Computed values

We ran DFT-r2SCAN on the (110) surface of Ti2Si2O7 (C2/m) and found that its ionization energy is 4.49 eV.

When the (101) surface of Na2BaGeO4 (I-42m) is calculated with DFT-r2SCAN, the ionization energy is 4.11 eV.

When a (110)-oriented surface of orthorhombic Sm<sub>3</sub>InS<sub>6</sub> (Cmc2<sub>1</sub>, no. 36) is calculated with DFT-r2SCAN (remark: 4f levels left out), the ionization energy is 5.92 eV.

When a (011)-oriented surface of orthorhombic SrAl<sub>2</sub>Te<sub>2</sub>Se<sub>2</sub> (Cccm, no. 66) is calculated with r²SCAN+rVV10, the ionization energy is 6.03 eV.